First-principles data

SCAN+rVV10 gives SrAl (space group Cmcm) a mean density of states in a window of roughly ±0.4 eV centred on E<sub>F</sub> of 0.693 states/eV per atom. DFT-r2SCAN predicts that the (110) Sc<sub>5</sub>Rh<sub>4</sub>Sn surface (space group P4/mmm) (6.7 Å thin film) has a γ<sub>surf</sub> of 1.55 J m-2.